Simulation summary

crystal & case & method & remark & absolute IR intensity A per cell (E-field perpendicular to the surface) [km/mol] \\
\hline
(101) surface of α-cristobalite SiO2 with 4.9 Q³ silanols/nm² & band of the Si-O stretch of OH bonded to Hf and Si (one mode per cell) at the reacting site before the step O-HfBr3* + H → O-HfBr2* + HBr (earlier: HfBr4 binds at O-H and loses Br as HBr), 1.6 nm² surface cell & PBEsol & not checked against measurements; less sure, as it couples to atoms that were held & 35 \\